| Formula | Case | Method | Remark | Surface reaction energy ΔE, each adsorbate in its own cell [eV] |
|---|---|---|---|---|
| reaction Ru(PhEt)* → Ru* + PhEt* on Ru(10-15) | PhEt: ethylbenzene | r²SCAN+rVV10//rev-vdW-DF2 | this method puts whole depositions too far uphill | 0.27 |